tetragonal TiIr2Cu (space group P4/mmm, No. 123), neutral Ir-site vacancy (VIr), simulation box of 32 atoms by r2SCAN+SOC → DOS within ~0.4 eV of E_F 0.656 states/eV per atom
alpha-MoB2 (space group P6/mmm) by DFT (r2SCAN) → DOS within ~0.4 eV of E_F 0.471 states/eV per atom
monoclinic Sc2Rh4ZnGe (space group C2/m, No. 12) by hybrid DFT (HSE06) (remark: doubtful: the average over energy may be far from the value at the Fermi level itself, and can even change the other way) → DOS within ~0.4 eV of E_F 0.154 states/eV per atom
Hf6ZrC3N4 (space group C2/m) by optB88-vdW → DOS within ~0.4 eV of E_F 0.205 states/eV per atom